Calculations on 10H-carborundum in No. 156 (-2.4% strain applied along the [0001] axis) with PET-OMat-S (machine-learned potential) yield a strain-induced change in total energy of 10.21 meV per atom and an applied uniaxial stress (σ > 0 for tension) of -13.10 GPa.

With PBE, we obtain for AlAu2Mg in No. 194 (-1% strain applied along the [0001] axis) (remark: doubtful) a strain-induced change in total energy of 0.876 meV per atom.